[DFT-r2SCAN] MnRh2GaAl3 in R3m: maximum magnetic moment on an individual atom = 3.50 μ_B, saturation magnetization = 0.00 T, Fermi-level spin polarization magnitude = 0.00 %, energy advantage of parallel spin alignment over the best alternative arrangement = -14 meV per magnetic atom
[r2SCAN+U] Mo2O6Sc in P21, no. 4: maximum magnetic moment on an individual atom = 1.05 μ_B, saturation magnetization = 0.00 T
[DFT-r2SCAN] CuMoO4 in Cmcm: maximum magnetic moment on an individual atom = 0.70 μ_B, saturation magnetization = 0.00 T, energy advantage of parallel spin alignment over the best alternative arrangement = -4 meV per magnetic atom
[r2SCAN+rVV10] MnSe16VW6 in Amm2, no. 38: maximum magnetic moment on an individual atom = 2.41 μ_B, saturation magnetization = 0.00 T
[DFT-r2SCAN] Ba2Gd5Sb3Te4 in R-3m (remark: the magnetic order is undecided): maximum magnetic moment on an individual atom = 7.11 μ_B, saturation magnetization = 0.00 T, Fermi-level spin polarization magnitude = 0.00 %, energy advantage of parallel spin alignment over the best alternative arrangement = -10 meV per magnetic atom
[DFT-r2SCAN] MnSe3V2 in P-6m2, no. 187: maximum magnetic moment on an individual atom = 4.38 μ_B, saturation magnetization = 0.00 T, energy advantage of parallel spin alignment over the best alternative arrangement = -171 meV per magnetic atom
[DFT-r2SCAN] AlAu2N2Ti4 in P63/mmc, no. 194 (remark: the magnetic order is undecided): maximum magnetic moment on an individual atom = 0.11 μ_B, saturation magnetization = 0.05 T, Fermi-level spin polarization magnitude = 1 %, energy advantage of parallel spin alignment over the best alternative arrangement = 2 meV per magnetic atom
[DFT-r2SCAN] Al3Sc2W in R-3m, no. 166 (remark: the magnetic order is undecided): maximum magnetic moment on an individual atom = 0.23 μ_B, saturation magnetization = 0.00 T, Fermi-level spin polarization magnitude = 0.00 %, energy advantage of parallel spin alignment over the best alternative arrangement = -3 meV per magnetic atom
[r2SCAN+rVV10] AlV2Se4 in P21/m (remark: the magnetic order is undecided): maximum magnetic moment on an individual atom = 2.26 μ_B, saturation magnetization = 0.16 T, Fermi-level spin polarization magnitude = 3 %, energy advantage of parallel spin alignment over the best alternative arrangement = -21 meV per magnetic atom
[DFT-r2SCAN] LiCr4N5 in R-3m: maximum magnetic moment on an individual atom = 2.27 μ_B, saturation magnetization = 0.00 T, Fermi-level spin polarization magnitude = 0.00 %, energy advantage of parallel spin alignment over the best alternative arrangement = -68 meV per magnetic atom
[DFT-r2SCAN] Sc12Co2OsSnSi2 in Immm (remark: the magnetic order is undecided): maximum magnetic moment on an individual atom = 0.67 μ_B, saturation magnetization = 0.00 T, Fermi-level spin polarization magnitude = 57 %, energy advantage of parallel spin alignment over the best alternative arrangement = 0.0 meV per magnetic atom
[DFT-r2SCAN] W31N48 in Amm2 (remark: the magnetic order is undecided): maximum magnetic moment on an individual atom = 0.05 μ_B, saturation magnetization = 0.01 T, Fermi-level spin polarization magnitude = 14 %